First-principles data

rSCAN gives ordered MnSe$_{0.5}$Te$_{0.5}$ (P2/m, monoclinic) (uniaxial strain ∥ [001]: +1.5%) a net spin moment of 0.0 μB/atom.
PET-OMAD-S (machine-learned potential) gives a nanosheet of LiAlCl$_4$ an average in-plane Young's modulus Y$_{2D}$ of 30.32 N/m.